| Crystal | Symmetry | System | Functional | Remark | Result |
|---|---|---|---|---|---|
| ScOCl | Pmmn | sheet, 1 layer | r2SCAN+rVV10 | doubtful | harmonic average of the effective mass of holes over crystal directions 1.858 m0 |
| triclinic Zn7HgSe2Te4S2 | P1 | - | DFT-PBEsol | - | harmonic average of the effective mass of holes over crystal directions 0.200 m0; mixing enthalpy with respect to Cm Zn4SeTe2S and Cm Hg4SeTe2S 1.262 meV per atom |
| orthorhombic Ba2SrTi2O7 | Cmmm | - | DFT-PBEsol | doubtful | harmonic average of the effective mass of holes over crystal directions 1.302 m0 |
| tetragonal Nb2Ir2GaSb | I-42d | - | DFT-PBEsol | doubtful: the gap is so narrow that the bands may be inverted | harmonic average of the effective mass of holes over crystal directions 0.358 m0 |
| monoclinic Ba3SrMg2Si4O14 | Cm | - | DFT-PBEsol | doubtful | harmonic average of the effective mass of holes over crystal directions 3.555 m0 |
| Al2CO | I-42d | - | GAM | - | harmonic average of the effective mass of holes over crystal directions 1.454 m0; G_VRH 86.57 GPa; VRH Young's modulus 216.4 GPa; elastic stiffness c11 192.9 GPa; elastic stiffness c12 126.5 GPa |
| monoclinic RbTl3La2In2O8 | C2/m | - | DFT-r2SCAN | - | harmonic average of the effective mass of holes over crystal directions 1.150 m0 |
| tetragonal RbKZrCl6 | I-4 | - | DFT-HSE06 | doubtful | harmonic average of the effective mass of holes over crystal directions 2.572 m0 |
| In2AlGa3P4As2 | C2 | - | optB88-vdW | - | harmonic average of the effective mass of holes over crystal directions 0.154 m0 |
| monoclinic ordered Zr0.5Ti0.5S2 | P2/m | 2D sheet, layer number N = 1 | r2SCAN+D3(BJ) | - | harmonic average of the effective mass of holes over crystal directions 0.222 m0 |
| orthorhombic Cu4Zn2SnGeSe8 | Amm2 | - | AK13 | doubtful: the gap is so narrow that the bands may be inverted | harmonic average of the effective mass of holes over crystal directions 0.238 m0 |
| monoclinic RbTlIn2I2Cl2 | P2/m | - | optB88-vdW | doubtful | harmonic average of the effective mass of holes over crystal directions 0.400 m0 |
| monoclinic MgCd3S2Te2 | Cm | - | GLLB-SC | doubtful | harmonic average of the effective mass of holes over crystal directions 0.352 m0 |
| trigonal YSnSbO6 | P-31m | - | DFT-PBEsol | - | harmonic average of the effective mass of holes over crystal directions 4.313 m0 |
| orthorhombic CdNiF4 | Cmmm | - | DFT-HSE06 | doubtful | harmonic average of the effective mass of holes over crystal directions 7.133 m0 |
| orthorhombic FrAgS | Cmcm | - | DFT-PBEsol | - | harmonic average of the effective mass of holes over crystal directions 0.982 m0; G_VRH 5.60 GPa; VRH Young's modulus 14.11 GPa; isotropic Poisson ratio (VRH) 0.260; vL (polycrystal) 1.711 km/s; polycrystalline transverse sound velocity 0.975 km/s |
| trigonal Rb2LiCrI6 | P-3m1 | - | DFT-PBEsol | - | harmonic average of the effective mass of holes over crystal directions 0.846 m0; elastic stiffness c11 24.23 GPa; elastic stiffness c12 8.09 GPa; elastic stiffness c13 2.03 GPa; elastic stiffness c33 18.80 GPa; elastic stiffness c44 -0.07 GPa |
| tetragonal Tl2ZnF4 | I4/mmm | - | HLE16 | - | harmonic average of the effective mass of holes over crystal directions 1.720 m0 |
| Pb2CdS3 | Imm2 | - | SCAN+rVV10 | - | harmonic average of the effective mass of holes over crystal directions 0.532 m0 |
| monoclinic Cd3ZnTe2Se2 | C2 | - | vdW-DF-cx | - | harmonic average of the effective mass of holes over crystal directions 0.169 m0; G_VRH 13.52 GPa; VRH Young's modulus 37.08 GPa; ω_max(Γ) of the simulation cell 207.0 cm-1; isotropic Poisson ratio (VRH) 0.371; vL (polycrystal) 3.429 km/s |
| monoclinic CdMgHg2S3Se | Pm | - | MS2 | - | harmonic average of the effective mass of holes over crystal directions 0.220 m0; mixing enthalpy with respect to Amm2 CdHg3S3Se and Amm2 CdMg3S3Se 7.008 meV per atom |
| monoclinic Y3GaAl3N7 | Cm | - | optPBE-vdW | doubtful | harmonic average of the effective mass of holes over crystal directions 3.081 m0 |
| rhombohedral AgP2BiSe6 | R-3 | 2D sheet, 2L | DFT (LDA) | - | harmonic average of the effective mass of holes over crystal directions 1.014 m0 |
| triclinic CdHgV2O6 | P1 | - | DFT (LDA) | doubtful | harmonic average of the effective mass of holes over crystal directions 0.512 m0 |